DFT results

Within DFT (r2SCAN), F8HfPd2 in C2/m, #12 is found to have a 46 component of the elastic stiffness tensor in Voigt notation of 1.3 GPa.